{"compound": "triclinic Ca2IrBiO6", "space_group": "P-1", "system": "on the lattice of Sr2IrBiO6", "method": "GGA-PBEsol", "average nearest-neighbour interatomic distance [Å]": 2.088, "mean distance between the calcium site and the 5 closest atoms [Å]": 2.394}
{"compound": "monoclinic MgCdPbSnTe4", "space_group": "P2/m", "system": "on the lattice of MgZnPbSnTe4", "method": "r²SCAN", "average nearest-neighbour interatomic distance [Å]": 3.033, "mean distance between the cadmium site and the 6 closest atoms [Å]": 2.995}
{"compound": "orthorhombic nickel monogermanide", "space_group": "Pnma", "system": "+0.75% shear strain between [010] and [100]", "method": "r²SCAN", "average nearest-neighbour interatomic distance [Å]": 2.324, "minimum first-shell distance around Ge [Å]": 2.324, "d_max from Ge to its first coordination shell [Å]": 2.487}
{"compound": "rhombohedral Pt2Cu3", "space_group": "R-3m", "system": "on the lattice of Co2Cu3", "method": "r²SCAN", "average nearest-neighbour interatomic distance [Å]": 2.416, "mean distance between the platinum site and the 12 closest atoms [Å]": 2.584}
{"compound": "rhombohedral SnSi7C8", "space_group": "R3m", "system": "+2% biaxial strain in the (0001) plane, other dimensions held", "method": "r²SCAN", "average nearest-neighbour interatomic distance [Å]": 1.904, "minimum first-shell distance around C [Å]": 1.848, "d_max from C to its first coordination shell [Å]": 2.060}
{"compound": "Cd3Hg4S3Se4", "space_group": "R3m", "system": "on the lattice of Cd3Pb4S3Se4", "method": "r²SCAN", "remark": "doubtful: a control may not isolate what it is meant to, or may not be quite as described", "average nearest-neighbour interatomic distance [Å]": 2.629, "mean distance between the mercury site and the 6 closest atoms [Å]": 3.001}
{"compound": "trigonal TiVNbN3", "space_group": "P3m1", "system": "on the lattice of TiVCrN3", "method": "GGA-PBEsol", "average nearest-neighbour interatomic distance [Å]": 2.046, "mean distance between the niobium site and the 6 closest atoms [Å]": 2.123}
{"compound": "K3SeO4F", "space_group": "I4/mcm", "system": "+1.5% shear strain between [100] and [001]", "method": "r²SCAN", "average nearest-neighbour interatomic distance [Å]": 2.120, "minimum first-shell distance around Se [Å]": 1.654, "d_max from Se to its first coordination shell [Å]": 1.655}